We ran PBEsol ΔSCF on r2SCAN geometries on yttrium replacing tin adjacent to a tin vacancy (YSn–VSn) in alpha-OSn (P4/nmm) (charge -1, atom: Y with 5 O at 2.18 to 2.28 Å, part of the defect) (remark: such values missed their lab check, which had only other elements; less sure, as charge may have moved towards the hole) and found that its Y 3d core-level binding energy shift relative to substitutional Y on the Sn site in charge state +1 is -0.69 eV.